First-principles data

Calculations on Sc5Zr4N10 (010) (C2/m) with RPBE yield a H adsorption energy (RPBE) of -0.516 eV.
With RPBE, we obtain for hexagonal lithium zinc antimonide a H adsorption energy (RPBE) of 0.49 eV.
With RPBE, we obtain for Mg30CdZnO32 (001) (P4/mmm) a H adsorption energy (RPBE) of 0.96 eV.
Calculations on PrTh (0001) (R-3m) with RPBE yield a H adsorption energy (RPBE) of -0.60 eV, an O adsorption energy (RPBE) of -2.14 eV and a RPBE adsorption energy difference E_ads(H) − E_ads(O) of 1.54 eV.
Calculations on the (001) surface of MgZr3Zn4 (I4/mmm) with RPBE yield a H adsorption energy (RPBE) of -0.32 eV, an energy of adsorption of OH (GGA-RPBE) of -1.53 eV and a RPBE ΔΔE_ads (H − OH) of 1.21 eV.
Calculations on FeCo (110) (Fd-3m) (slab: large) with RPBE yield a H adsorption energy (RPBE) of -0.45 eV, a N adsorption energy (RPBE) of -0.52 eV and a RPBE adsorption energy difference E_ads(H) − E_ads(N) of 0.06 eV.
With RPBE, we obtain for CuAu-type NiPt (101) a H adsorption energy (RPBE) of -0.33 eV.
Calculations on ScRhAl (101) (Pnma) (slab: large) with RPBE yield a H adsorption energy (RPBE) of -0.416 eV, an energy of adsorption of CO (GGA-RPBE) of -1.54 eV and a RPBE ΔΔE_ads (H − CO) of 1.12 eV.
With RPBE, we obtain for Hf4NiN2 (130) (Cmcm) a H adsorption energy (RPBE) of -1.004 eV.
With RPBE, we obtain for the (001) surface of ErMn2Ge2 (I4/mmm) (slab: large) a H adsorption energy (RPBE) of -0.258 eV.
Calculations on LaSnO (102) (P4/nmm) with RPBE yield a H adsorption energy (RPBE) of 0.01 eV.
Calculations on zinc-blende ZnTe (110) with RPBE yield a H adsorption energy (RPBE) of 1.57 eV.
With RPBE, we obtain for Ta3C (C2/m) (slab: large) a H adsorption energy (RPBE) of -1.23 eV, a N adsorption energy (RPBE) of -2.58 eV and a RPBE adsorption energy difference E_ads(H) − E_ads(N) of 1.35 eV.
With RPBE, we obtain for the (001) surface of GdNiO2 (P21/m) a H adsorption energy (RPBE) of -0.19 eV, an O adsorption energy (RPBE) of 0.39 eV and a RPBE adsorption energy difference E_ads(H) − E_ads(O) of -0.58 eV.
With RPBE, we obtain for the (110) surface of Cu3BeS4 (I-42m) a H adsorption energy (RPBE) of -0.40 eV, an energy of adsorption of OH (GGA-RPBE) of 0.49 eV and a RPBE ΔΔE_ads (H − OH) of -0.90 eV.
With RPBE, we obtain for HfNi2B2 (112) (I4/mmm) a H adsorption energy (RPBE) of -0.59 eV, a S adsorption energy (RPBE) of -1.68 eV and a RPBE adsorption energy difference E_ads(H) − E_ads(S) of 1.09 eV.
Calculations on LiSr2Ge3 (010) (Pnnm) with RPBE yield a H adsorption energy (RPBE) of 0.238 eV, an energy of adsorption of CO (GGA-RPBE) of -0.40 eV and a RPBE ΔΔE_ads (H − CO) of 0.63 eV.
With RPBE, we obtain for Sr3Cu2Ga3 (001) (C2/m) a H adsorption energy (RPBE) of -0.44 eV, an energy of adsorption of OH (GGA-RPBE) of -1.99 eV and a RPBE ΔΔE_ads (H − OH) of 1.55 eV.
With RPBE, we obtain for GdIr3B2 (0001) (P6/mmm) (slab: large) (remark: relaxed again to a c axis 7% longer than its try's) a H adsorption energy (RPBE) of -0.827 eV.
With RPBE, we obtain for the (10-10) surface of Zr5NiSb3 (P63/mcm) a H adsorption energy (RPBE) of -0.87 eV.
Calculations on the (10-10) surface of Ti6C (P-31m) with RPBE yield a H adsorption energy (RPBE) of -0.84 eV.
With RPBE, we obtain for Pd5HgAs (001) (P4/mmm) a H adsorption energy (RPBE) of -0.35 eV.
Calculations on Ru4ZnP2 (100) (Pnma) with RPBE yield a H adsorption energy (RPBE) of -0.29 eV.
With RPBE, we obtain for Cu3AsTe4 (I-42m) (remark: relaxed again to a volume 9% larger than its try's) a H adsorption energy (RPBE) of -0.10 eV.